formula  symmetry  system  theory  remark  net spin on all the O atoms [electrons]  net spin on all the Re atoms [electrons]  net spin on all the Sr atoms [electrons]  net spin on all the Ti atoms [electrons]
tetragonal SrTiO₃  #140  rhenium replacing titanium, charge 0, spin 3/2, about C4h symmetry  HSE06  some of the distortion may be the host's own  0.65  1.96  0.02  0.37